Simulation summary

When a film of tetragonal Ti₄O₅ (001) on tetragonal LaCuOS (001) is calculated with r2SCAN+rVV10 with HSE06 band edges (remark: this method failed a lab check: a barrier's change between two metals on one substrate), the barrier height ΦBn is 1.22 eV and the barrier height ΦBp is 1.64 eV. We ran r2SCAN+rVV10 with HSE06 band edges on a film of hexagonal Be (0001) on monoclinic Bi₂Ti₄O₁₁ (201) (remark: this method failed a lab check: a barrier's change between two metals on one substrate) and found that its barrier height ΦBn is 0.410 eV and its barrier height ΦBp is 3.15 eV. We ran r2SCAN with HSE06 band edges on the InP (100)/Mo interface (remark: this method failed a lab check: a barrier's change between two contacts on one III–V crystal; this method failed a lab check: a barrier's change between two nitrides or other such compounds on Si or Ge) and found that its barrier height ΦBn is 0.329 eV and its barrier height ΦBp is 1.01 eV. We ran r2SCAN+rVV10 with HSE06 band edges on monolayer MoSSe (S side down) on Au(110) (remark: this method failed a lab check: a barrier's change between two contacts, against spectra) and found that its barrier height ΦBn is 0.358 eV and its barrier height ΦBp is 1.59 eV. We ran r2SCAN+rVV10 with HSE06 band edges on P63/mmc Hf(0001) on P-4m2 HgCdTe2(001) [zincblende (100)] (remark: this method failed a lab check: a barrier's change between two metals on one substrate) and found that its barrier height ΦBn is -0.381 eV and its barrier height ΦBp is 0.813 eV. We ran r2SCAN+rVV10 with HSE06 band edges on the Bi₂O₃ (010) (bismite type)–Au (111) interface and found that its barrier height ΦBn is 1.71 eV. When P6/mmm YCo5(10-10) on I-42m Ag2BaGeS4(110) is calculated with r2SCAN+rVV10 with HSE06 band edges (remark: this method failed a lab check: a barrier's change between two metals on one substrate), the barrier height ΦBn is 0.200 eV and the barrier height ΦBp is 1.43 eV. When a film of tetragonal NbIr (101) on monoclinic Ga₂O₃ (100) is calculated with r2SCAN+rVV10 with HSE06 band edges (remark: this method failed a lab check: a barrier's change between two metals on one substrate), the barrier height ΦBn is 0.142 eV and the barrier height ΦBp is 4.03 eV. We ran r2SCAN+rVV10 with HSE06 band edges on a film of tetragonal FePt (101) on hexagonal WS₂ (0001) (remark: this method failed a lab check: a barrier's change between two metals on one substrate) and found that its barrier height ΦBn is 0.584 eV and its barrier height ΦBp is 0.920 eV. When a film of cubic NbC (100) on cubic LaAlO₃ (110) is calculated with r2SCAN+rVV10 with HSE06 band edges (remark: this method failed a lab check: a barrier's change between two metals on one substrate), the barrier height ΦBn is 0.897 eV and the barrier height ΦBp is 3.97 eV. We ran r2SCAN+rVV10 with HSE06 band edges on Sn(100) on CaF2(111) (fluorite structure) and found that its barrier height ΦBn is 3.87 eV. When a film of W (110) (Pm3̄n) on tetragonal HfO₂ (100), coincidence cell 3 is calculated with r2SCAN+rVV10 with HSE06 band edges (remark: this method failed a lab check: a barrier's change between two metals on one substrate), the barrier height ΦBn is 2.41 eV and the barrier height ΦBp is 3.90 eV.